Calculated properties

compound & space group & case & theory & remark & surface energy [J/m2] \\
\hline
CuO (10$\bar{1}$0) surface & #186 & slab thickness = 8.1 Å & MACE-MPA-0 (machine-learned potential) & - & 0.5 \\
Cd$_2$Hg$_2$SeTe$_3$ (11$\bar{2}$0) surface & #160 & slab thickness = 9.3 Å & DFT-r2SCAN & - & 0.2 \\
HfSiO$_4$ (110) surface & #216 & slab thickness = 8.8 Å & SevenNet-l3i5+D3(BJ) (machine-learned potential) & - & 1.6 \\
ordered Hf$_{0.5}$Zr$_{0.5}$N (11$\bar{2}$0) surface & #187 & slab thickness = 7.9 Å & PET-OMAD-S (machine-learned potential) & - & 2.5 \\
CdHgBeTe3 & P3m1 & (11-20) surface, 8.9 Å film & SevenNet-l3i5+D3(BJ) (machine-learned potential) & - & 0.3 \\
WGe$_2$ (001) surface & #139 & slab thickness = 8.3 Å & PET-OMAD-S (machine-learned potential) & - & 1.7 \\
Cd$_3$S$_2$Se (010) surface & #44 & slab thickness = 12.6 Å & DFT-PBEsol & - & 0.4 \\
LiFeN (11$\bar{2}$0) surface & #186 & slab thickness = 4.4 Å & DFT-PBEsol & doubtful & 1.9 \\
NbWSi$_4$ (100) surface & #65 & slab thickness = 9.1 Å & MACE-MPA-0 (machine-learned potential) & - & 1.8 \\
Cu$_3$Pt (111) surface & #221 & slab thickness = 6.5 Å & MEAM (force field) & - & 1.4 \\
Zr2AlN3 & I4/mmm & (001) surface, 6.7 Å film & revPBE & doubtful: it includes the strain energy of another functional's geometry & 1.7 \\
InAlO$_3$ (11$\bar{2}$0) surface & #161 & slab thickness = 10.3 Å & vdW-DF & doubtful: it includes the strain energy of another functional's geometry & 1.2 \\
Mg4SiGe & R-3m & (11-20) surface, 9.0 Å film & DFT-PBE & - & 0.8 \\
MoGeSi (010) surface & #65 & slab thickness = 4.0 Å & DFT-PBEsol & doubtful: it includes the strain energy of another functional's geometry & 2.1 \\
NbMoN$_2$ (11$\bar{2}$0) surface & #187 & slab thickness = 7.3 Å & PET-MAD-S 1.6 (machine-learned potential) & - & 1.9 \\
Au$_2$AgPd (11$\bar{2}$0) surface & #187 & slab thickness = 4.3 Å & DFT-PBE & - & 1.1 \\
LuNi$_2$Ge$_2$ (100) surface & #139 & slab thickness = 6.0 Å & MACE-MPA-0 (machine-learned potential) & - & 1.3 \\
TiAu$_4$ (110) surface & #87 & slab thickness = 9.1 Å & DFT (LDA) & - & 1.7 \\
BaSbCl (010) surface & #9 & slab thickness = 5.3 Å & vdW-DF-C09 & doubtful: the cells may differ in a second way, such as a distortion that only some of them made, so their differences needn't come from the stated change & 0.1 \\
PtPdGeSi & Pmn21 & (100) surface, 7.2 Å film & PBE+SOC & doubtful: it includes the strain energy of another functional's geometry & 1.3 \\
LaPd2Sb2 & P4/nmm & (100) surface, 9.3 Å film & DFT-PBEsol & - & 0.9 \\
Sb4Se3Te3 & C2/m & (010) surface, 4.1 Å film & DFT-PBEsol & - & 0.2 \\
SnS2 & Fd-3m & (001) surface, 5.3 Å film & PW91 & doubtful: it includes the strain energy of another functional's geometry & 0.3 \\
Nb$_2$O$_5$ (010) surface & #59 & slab thickness = 6.4 Å & DFT-r2SCAN & - & 0.8 \\
zinc-blende GaN (110) surface & - & slab thickness = 4.9 Å & DFT-PBE & doubtful: it includes the strain energy of another functional's geometry & 1.9 \\
Rb$_2$SiF$_6$ (110) surface & #225 & slab thickness = 12.2 Å & DFT-PBE & - & 0.2 \\
GeC5Si2 & Cm & (010) surface, 4.5 Å film & DFT-PBE & - & 2.2 \\
ordered Cd$_{0.5}$Zn$_{0.5}$O (010) surface & #8 & slab thickness = 6.8 Å & DFT-PBE & - & 0.7 \\
HfTiO4 & P21212 & (010) surface, 7.6 Å film & rSCAN & doubtful: it includes the strain energy of another functional's geometry & 1.5 \\
rhombohedral Al$_4$C$_3$ (11$\bar{2}$0) surface & #166 & slab thickness = 8.4 Å & DFT (LDA) & doubtful: it includes the strain energy of another functional's geometry & 2.2 \\
NbSiAs (100) surface & #129 & slab thickness = 8.7 Å & DFT-PBEsol & - & 2.1 \\
Pb$_4$GeSeTe$_4$ (11$\bar{2}$0) surface & #160 & slab thickness = 8.8 Å & MS2 & doubtful: it includes the strain energy of another functional's geometry & 0.3 \\